Computed values

ωB97M-V/SMD//B3LYP-D4 with 12 explicit outer waters run on [VO(C2HO4)(C2H2O4)(OH)(H2O)2]⁺ cation in water, octahedral, singlet, ligand bound by 2 carboxyl O, protonated at carboxyl O ×3; ligand, in any protonation state: oxalate (remark: a species often fell apart among outer waters) finished: sum of IAO charges on the outer-shell water molecules = 0.70 e